First-principles data

Calculations on a silicon dangling bond back-bonded to three oxygen atoms near the interface of SiO2 with Si(110) (4.3 Å into the amorphous SiO2 from interface 2) with r2SCAN (remark: one site in one model; shallow levels aren't counted) yield a thermodynamically stable charge state with the Fermi level at the Si valence band maximum of 1 e and a stable charge state with the Fermi level at the conduction band minimum of Si of 0.00 e.